Calculated properties

an O vacancy with added F near the interface of amorphous Hf0.5Zr0.5O2 on amorphous SiO2, 0.3 Å into the amorphous Hf0.5Zr0.5O2 from interface 1; HSE06 (remark: one site in one model; a metastable level; this method missed its lab check); (+1/0) charge transition level above the a-Hf₀.₅Zr₀.₅O₂ VBM 4.68 eV